Crystal; Space group; System; Functional; Remark; Result
the reaction Ni(CH2CHCH2)Cp(g) + 15/4 Al(CH3)3(g) → NiAl(s) + 11/4 Al(CH3)2Cp(g) + 27/4 H2(g); -; -; ωB97M(2) with measured sublimation enthalpies and rev-vdW-DF2's formation energy of the solid; the same calculation in ωB97M-V missed its lab check; enthalpy change of the reaction at 298 K 1.94 eV
wurtzite aluminum nitride; P6_3mc, no. 186; interstitial silicon (Si_i), direction-averaged, defect charge +2, carrier-phonon scattering not included; HSE06 (partly with r2SCAN force constants) + T-matrix and Boltzmann transport; "the same calculation in r2SCAN missed its lab check on dopants that give free carriers; the defect's scattering is probably a little low; rough, as a distortion around the defect is nearly unstable"; "defect concentration for a 10% reduction in lattice thermal conductivity at 300 K 2.4e+18 cm⁻³; defect concentration for a 50% reduction in lattice thermal conductivity at 300 K 4.1e+19 cm⁻³"
near-interfacial V_O defect containing 2 added F atoms, a-Al2O3 on a-InGaZnO4; -; 2.0 Å into the a-Al2O3 from interface 2; HISS; "one site in one model; not checked against measurements"; total energy gain from adding 2 free F atoms, charge state 0 throughout 11.73 eV
isolated neutral H–Ga atom pair; -; lowest-energy electronic solution found; scalar-relativistic r2SCAN; -; "energy of the HOMO with the atoms 0.25 Å apart -4.43 eV; energy of the HOMO with the atoms 0.3 Å apart -4.41 eV; energy of the HOMO with the atoms 0.35 Å apart -4.39 eV; energy of the HOMO with the atoms 0.4 Å apart -4.36 eV; energy of the HOMO with the atoms 0.45 Å apart -4.32 eV; energy of the HOMO with the atoms 0.5 Å apart -4.25 eV"
intermediate of the gas-phase ligand exchange MoCp(CO)2(NO) + AlCl3 → MoCl(CO)2(NO) + AlCpCl2; -; singlet spin state, old bonds retained alongside the new; ωB97X-D3(BJ); -; "Mo–C separation for the bond that undergoes scission in the reaction 2.58 angstrom; Mayer bond order of the reaction's scissile Mo–C bond 0.63; Al–Cl separation for the bond that undergoes scission in the reaction 2.20 angstrom; Mayer bond order of the reaction's scissile Al–Cl bond 0.80; Mo-Cl internuclear distance for the bond formed in going from reactants to products 2.56 angstrom; Mayer bond order of the Mo–Cl bond formed in the reaction 0.47"
the reaction CHCHO* → C2H2* + O* on Ru(10-15); -; -; harmonic transition-state theory on optB88-vdW//rev-vdW-DF2; the same calculation in rev-vdW-DF2 missed its lab check on barriers; "log10(kf/s⁻¹) at 200 °C 6.7; log10(kf/s⁻¹) at 300 °C 7.8; log10(kf/s⁻¹) at 400 °C 8.6; base-10 logarithm of the per-site reverse rate constant in s⁻¹ at 300 °C and unit coverages -2.1"
clean C54-TiSi2(001); -; "reaction Ru(cymene)(chd) → Ru(cymene)* + chd* (with further changes of bonds; Ru(cymene)(chd) = (1,3-cyclohexadiene)(p-cymene)ruthenium), 1.57 nm² surface unit cell, gas-phase pressure of 10 Pa"; transition-state theory on optB88-vdW//r2SCAN+rVV10; "r2SCAN+rVV10 missed its lab check on sticking probabilities; a higher saddle may lie on the way; the adsorbed molecule has a nearly broken bond; the slab has a lower form; with estimated vibrations"; log10 of the forward rate constant from the adsorbed state (s⁻¹) at 250 °C 9.2
hydroxylated ZrO2(-111) in the monoclinic phase, with 4.5 bridging OH/nm²; -; reaction Mo(PhEt)2 → Mo(PhEt)* + PhEt (Mo(PhEt)2 = bis(ethylbenzene)molybdenum), 1.33 nm² surface unit cell, gas-phase pressure of 10 Pa; transition-state theory on r2SCAN+rVV10; "this method missed its lab check on sticking probabilities; a higher saddle may lie on the way; a lower path may exist; an upper limit"; "Arrhenius activation energy of the surface reaction starting from the adsorbed state at 250 °C 1.76 eV; lg(A/s⁻¹) for the forward reaction of the adsorbed reactant, T = 250 °C 13.7; log10 of the forward rate constant from the adsorbed state (s⁻¹) at 250 °C -3.3; lg of the reactive collision probability at the surface at 250 °C -11.5"
Sc-doped m-ZrO2 (P21/c), 6.25 cat% Sc, with 1.56% compensating O vacancies; -; on a (001) polar-phase template at 0% epitaxial strain, in its own energetically favored orientation, one Zr30Sc2O63 quasirandom configuration; DFT (LDA); not checked against measurements; "⟨ε^S⟩, static relative permittivity 19.0; static permittivity normal to the film at fixed strain, with its long axis along the film's normal and its twofold axis in the film's plane 16.1; ⟨ε∞⟩ 5.26; lowest principal clamped static permittivity ε^S 15.9; intermediate principal component of the static permittivity tensor (clamped) 20.2; largest eigenvalue of the static dielectric tensor at fixed strain 21.0"
amorphous InGaZnO4 with a low mass density of 5.53 g cm⁻³; -; "In atom (bonded to 5 O; 3.45 Å from the defect) at interstitial H (charge -1; as H on metal; nearest metals Ga at 1.5 Å, Ga at 2.5 Å, Zn at 2.8 Å, Ga at 3.3 Å and Ga at 3.4 Å)"; LAK on r2SCAN geometries; "such values missed their lab check, which had only other elements; a learned potential made the glass; usually not the lowest form at this charge; includes a lasting rearrangement of the glass"; nuclear quadrupole interaction constant C_Q(¹¹⁵In) 221 MHz
Si(100)-(2×1), with one H on each dimer atom; -; reaction Si-H* + SiCl4 → Si-SiCl3* + HCl, 1.18 nm² cell, gas at 10 Pa; transition-state theory on HSE06-D3(BJ)//r2SCAN+rVV10; "r2SCAN+rVV10 missed its lab check on sticking probabilities; an upper limit; other bonds change too; with estimated vibrations"; log10 of the forward rate constant from the adsorbed state (s⁻¹) at 250 °C -6.5
isolated neutral He–Cr atom pair; -; most stable electronic state found, E = 0 for the dissociated atoms; scalar-relativistic PBE0; not checked against measurements; "pair potential V(r) at r = 0.25 Å 741.6 eV; pair potential V(r) at r = 0.3 Å 492.8 eV; pair potential V(r) at r = 0.35 Å 337.0 eV; pair potential V(r) at r = 0.4 Å 236.9 eV; pair potential V(r) at r = 0.45 Å 171.2 eV; pair potential V(r) at r = 0.5 Å 127.0 eV"
single Sn atom on free-standing ML h-BN with an N-rich 5-7 tilt grain boundary (N-N bonds, misorientation 21.8°); -; adsorbed from above, 96-atom sheet supercell; r2SCAN+rVV10; the cell has a second, opposite boundary; "HOMO energy referenced to vacuum at the atom-bearing face -5.26 eV; LUMO level, with the atom-side vacuum level as zero -3.01 eV"
free-standing 2H-WSe2 monolayer with Co at the Se site; -; -; dielectric-dependent range-separated hybrid r2SCAN; such values missed their lab check; "(1+/0) donor level above the valence band 0.77 eV; (1+/0) donor level below the conduction band 1.81 eV; position of the +1/0 defect transition level relative to E_vac -5.00 eV; (0/1-) acceptor level above the valence band 1.98 eV; (0/1-) acceptor level below the conduction band 0.59 eV; position of the 0/-1 defect transition level relative to E_vac -3.78 eV"
an O vacancy in amorphous In-Ga-Zn oxide (In:Ga:Zn = 10:1:1); -; mean over sites; HSE06 (relaxed in HSE06); "a learned potential made the glass; not checked against measurements; the RPA puts such levels lower in energy; leaves out sites that trap nothing, so probably too deep for the whole film; some of its traps are shallow in r2SCAN, and may ionise in a larger cell"; "(2+/0) transition level below the conduction band -0.48 eV; thermodynamic transition level ε(+2/0) measured downwards from the CBM, after any downhill hop in each charge state -0.67 eV; Ec − Et(+2/0), both charges kept at one site -0.23 eV"
TS of the protolysis Ir(CH2CHCH2)(CO)3(g) + CH3OH(g) → Ir(CH3O)(CO)3(g) + CH3CHCH2(g); -; on the singlet potential energy surface; ωB97X-D3(BJ); -; "magnitude of ν_imag 1207 1/cm; sum of Hirshfeld charges on the atoms of the first reactant -0.02 e"
Si–O bond scission in aqueous Si(OH)F2-OSiH3, a molecular model of SiO2, by H2O with the aid of HF; -; 3 additional explicit waters, etchant concentration 1 mol/L, associative mechanism, alternative to the lowest-energy path located; DLPNO-CCSD(T)/CBS//B3LYP-D4 plus ωB97M-V/SMD solvation; this method missed its lab check; free energy of activation ΔG_act (25 °C, max. rise from reactants or any prior minimum) 65.1 kJ mol⁻¹
quartz (silica); P3_221, no. 154; silicon vacancy (V_Si), total magnetic moment 0 μB for q = 0 and 1 μB for q = -1, metastable configuration at q = -1; DD-r2SCAN; "a lower electronic state was found; one charge is never the lowest (negative U); one vibration describes it poorly; from an extrapolated curve; such values missed their lab check"; Huang-Rhys parameter for charge state -1, from the relaxed geometry of charge state 0 240
amorphous In-Ga mixed oxide with a molar In-to-Ga ratio of 3:1; -; "O atom (bonded to 4 In; to 3 In without the defect; 2.52 Å from the defect) at interstitial H (charge -1; as H on metal; nearest metals In at 1.9 Å, In at 2.0 Å, Ga at 3.0 Å, In at 3.1 Å and In at 3.4 Å)"; DFT-r2SCAN; "such values missed their lab check; a learned potential made the glass; usually not the lowest form at this charge; includes a lasting rearrangement of the glass; the sign means little, as η is near 1"; "NQCC C_Q for ¹⁷O 3.24 MHz; quadrupole asymmetry parameter η 0.93"
amorphous oxide with a metal composition of In:Ga:Zn = 1:2:1; -; "O atom (bonded to 2 In and 1 Ga; 3.80 Å from the defect) at an O vacancy holding one H (charge -1; as H on metal; the missing O was bonded to 1 In, 2 Ga and 1 Zn; nearest metals Ga at 1.8 Å, In at 2.0 Å, In at 2.2 Å, Zn at 2.5 Å and In at 3.2 Å)"; DFT-r2SCAN; "not checked against measurements; a learned potential made the glass; the structure isn't a minimum in HSE06; metals trap two of the electrons, and in HSE06 such forms are almost never as stable as charge +1; without the cell's charged background, about 0.2 eV higher per unit of positive charge; with the core hole its sign may differ"; "initial-state O 1s core-level shift (CLS) from the mean O binding energy in the defect-free film -0.34 eV; defect-induced initial-state shift in the O 1s binding energy of the same atom -0.05 eV"
amorphous In-Zn oxide (In:Zn = 1:2); -; Zn atom (bonded to 4 O at 1.92 to 2.10 Å), defect-free, quenched sample 2; DFT-r2SCAN; "such values missed their lab check; a learned potential made the glass"; "⁶⁷Zn NMR quadrupolar coupling parameter C_Q 25.0 MHz; quadrupole asymmetry parameter η 0.89"
cubic boron nitride; F-43m, no. 216; under uniaxial tension along [111], all other stress components relaxed; DFT-r2SCAN; -; "true stress in tension at 10% strain 55.2 GPa; true stress in tension at 10.6% strain 54.0 GPa; true stress in tension at 11.2% strain 51.9 GPa; true stress in tension at 12.5% strain 34.0 GPa"
an isolated pair of neutral Sc and Mo atoms; -; lowest electronic state found, relative to the separate atoms; scalar-relativistic LDA; not checked against measurements; "pair potential V(r) at r = 0.6 Å 867.6 eV; pair potential V(r) at r = 0.7 Å 514.7 eV; pair potential V(r) at r = 0.8 Å 299.8 eV; pair potential V(r) at r = 0.9 Å 176.6 eV; pair potential V(r) at r = 1 Å 107.0 eV; pair potential V(r) at r = 1.1 Å 64.85 eV"
HfO2(001) (monoclinic, hydroxylated, 7.6 bridging OH/nm²); -; band of the antisymmetric C-H stretch of CH3 bonded to Si (6 modes per cell) at the reacting site after the step O-H* + SiMe3(NMe2) → O-SiMe3* + HNMe2, supercell cross-section 1.1 nm²; DFT-PBEsol; the product may have lower forms; bond length averaged over the stretching bonds 1.104 angstrom
(131) orthorhombic scandium monosilicide surface; Cmcm, no. 63; outer planes as cut: Si2/Sc/Sc/Si2 at depths of 0.0/0.4/1.7/2.1 Å, axes: 4.0 × 9.9 × 3.7 Å; optB88-vdW//rev-vdW-DF2; not checked against measurements; surface formation energy (at mid-range chemical potentials) 1.87 J/m²
CoAl; Pm-3m; free-standing 1.74 nm diameter [100] nanowire, 60 atoms per repeat, as Al30Co30; RPBE on rescaled PBEsol geometries; this method missed its lab check on elements' work functions; work function Φ 4.23 eV
wurtzite-type Al0.75Sc0.25N with indium substituted on 2.08% of the cation sites; -; stress-free, Al35Sc12InN48 SQS supercell, one configuration, monodomain; DFT-HSE06; not checked against measurements; "piezoelectric tensor component e33 2.18 C m⁻²; piezoelectric tensor component e31 -0.70 C m⁻²; piezoelectric tensor component e15 -0.28 C m⁻²; piezoelectric stress constant e31,f of a clamped thin film -1.81 C m⁻²"
the aqueous oxidation of the Si-Si bond of SiF-Si at a corner of a ten-atom cage cut from silicon and capped with H, as on a (111) face (a cluster model of silicon) by HO2⁻; -; 3 further explicit waters, etchant at 1 mol/L, multistep oxidation; B3LYP-D4/C-PCM; this method missed its lab check; rise in G at 25 °C evaluated between the same two points as the ωB97M-V barrier 56.2 kJ mol⁻¹
Co adatom on Pd(100); -; -; DFT-PBEsol; -; "d_min(adatom–Pd) at the saddle point of the lowest-energy hopping path 2.27 angstrom; zTS − z_top(clean) for the lowest-barrier hop 1.64 angstrom; QTAIM (Bader) charge at the saddle point of the lowest-barrier hop 0.39 e; abs(μ_spin) on the adatom (Hirshfeld, easiest-hop saddle) 2.34 μ_B"
gaseous RuOBr2⁺; -; doublet, cation of: dibromooxoruthenium; ωB97M-V//ωB97X-D3(BJ); -; electronic energy of the quartet relative to the doublet 0.31 eV
B1 zirconium carbide; -; after r2SCAN structural relaxation; DFT-PBEsol; -; "areal ballistic conductance for transport normal to the (001) plane 0.231 ×10¹⁵ S/m²; areal ballistic conductance for transport normal to the (110) plane 0.242 ×10¹⁵ S/m²; areal ballistic conductance for transport normal to the (111) plane 0.250 ×10¹⁵ S/m²"
Mo(110) (clean surface); -; reaction Mo(CO)6 → Mo(CO)5* + CO*, 1.12 nm² surface unit cell, gas-phase pressure of 10 Pa; transition-state theory on r2SCAN+rVV10; "this method missed its lab check on sticking probabilities; a higher saddle may lie on the way; the adsorbed molecule has a nearly broken bond"; "Arrhenius activation energy of the surface reaction starting from the adsorbed state at 250 °C 0.03 eV; lg(A/s⁻¹) for the forward reaction of the adsorbed reactant, T = 250 °C 12.5; log10 of the forward rate constant from the adsorbed state (s⁻¹) at 250 °C 12.2"